DFT results

1. monoclinic SnPbGe$_{2}$Se$_{4}$ (space group Pm, monoclinic): rVV10 conduction-band effective mass 0.26 m_e
2. Se5S4 (space group P1): PBE+D3(BJ) conduction-band effective mass 0.22 m_e
3. trigonal Sr$_{2}$CaF$_{6}$ (space group P$\bar{3}$m1, trigonal): PW91 conduction-band effective mass 0.53 m_e
4. tetragonal SiS$_{2}$ (space group P4$_{2}$/nmc, tetragonal), 2D sheet, 4 layers: r2SCAN+D3(BJ) conduction-band effective mass 0.27 m_e
5. rhombohedral MoS$_{2}$: r2SCAN+rVV10 conduction-band effective mass 0.60 m_e [measured: MoS2 (P63/mmc): electron mass 0.85 m_e (approximate, electron-doped surface layer, density of order 1e13 cm-2, ARPES)]
6. orthorhombic YInSc$_{4}$N$_{6}$ (space group Cmmm, orthorhombic): LDA (remark: doubtful: the gap is so narrow that the bands may be inverted) conduction-band effective mass 0.25 m_e
7. monoclinic Rb$_{2}$Sn$_{4}$Cl$_{5}$Br$_{5}$ (space group Cm, monoclinic): PBE conduction-band effective mass 0.58 m_e
8. α-PtO2 (space group P-3m1), sheet, 1 layer: LDA conduction-band effective mass 1.40 m_e
9. Zn5CdS2Se4 (space group R3): PBE conduction-band effective mass 0.12 m_e
10. monoclinic RbKCu$_{6}$S$_{4}$ (space group Cm, monoclinic): PBEsol conduction-band effective mass 0.22 m_e
11. YAl4N5 (space group I4/m): revTPSS conduction-band effective mass 0.38 m_e
12. monoclinic Cd$_{2}$Bi$_{2}$O$_{4}$BrCl (space group Pm, monoclinic): PBE+D3(BJ) conduction-band effective mass 0.59 m_e
13. W2MoS4Se2, sheet: WC conduction-band effective mass 0.39 m_e
14. GaAlAsSb (space group Cm): LDA conduction-band effective mass 0.04 m_e
15. rhombohedral NaLiTa$_{2}$O$_{6}$ (space group R3, rhombohedral): PBEsol conduction-band effective mass 2.38 m_e
16. monoclinic WMoTeSSe$_{2}$ (space group Pm, monoclinic): LDA (remark: doubtful) conduction-band effective mass 0.55 m_e
17. monoclinic ordered Hf$_{0.5}$Zr$_{0.5}$Se$_{2}$ (space group P2/c, monoclinic), 2D sheet, 1 layer: rev-vdW-DF2 (remark: doubtful) conduction-band effective mass 0.34 m_e
18. monoclinic W$_{4}$S$_{3}$O$_{5}$ (space group Cm, monoclinic): optB88-vdW (remark: doubtful) conduction-band effective mass 0.59 m_e
19. Sb4Se3Te3 (space group C2/m), sheet, 1 layer: r2SCAN+D4 conduction-band effective mass 0.12 m_e
20. orthorhombic Zr$_{2}$SiGeO$_{8}$ (space group Pmmm, orthorhombic): r²SCAN conduction-band effective mass 0.43 m_e
21. K3BiS4 (space group Cmc21): PBE+D3 (remark: doubtful) conduction-band effective mass 0.81 m_e
22. cubic B$_{4}$P$_{3}$N (space group P$\bar{4}$3m, cubic): GFN1-xTB (tight binding) conduction-band effective mass 0.93 m_e
23. rhombohedral AsSbI$_{6}$ (space group R3, rhombohedral), 2D sheet, 2 layers: PBE+D3(BJ) conduction-band effective mass 0.35 m_e
24. rhombohedral CdPSe$_{3}$ (space group R$\bar{3}$, rhombohedral), 2D sheet, 1 layer: rev-vdW-DF2 conduction-band effective mass 0.17 m_e
25. CsPbI$_{2}$Br perovskite (space group P4/mmm, tetragonal): GLLB-SC conduction-band effective mass 0.20 m_e
26. monoclinic Ga$_{2}$Al$_{2}$Se$_{5}$S (space group Cm, monoclinic): rev-vdW-DF2 conduction-band effective mass 0.19 m_e
27. monoclinic GeP (space group C2/m, monoclinic): PBE+D3(BJ) conduction-band effective mass 0.26 m_e
28. GeH (space group P-3m1), sheet, 1 layer: LDA conduction-band effective mass 0.06 m_e
29. monoclinic WMoS$_{3}$Se (space group Cm, monoclinic), 2D sheet, 1 layer: PBE+D3(BJ) (remark: doubtful) conduction-band effective mass 0.48 m_e
30. rhombohedral Bi$_{2}$Te$_{3}$ (space group R$\bar{3}$m, rhombohedral), 2D sheet, 2 layers: PBE+D3(BJ) conduction-band effective mass 0.08 m_e
31. triclinic Te$_{4}$Se$_{5}$ (space group P1, triclinic): r²SCAN conduction-band effective mass 0.17 m_e
32. orthorhombic CsRbS$_{3}$ (space group Cmc2$_{1}$, orthorhombic): PBEsol+D3 conduction-band effective mass 0.59 m_e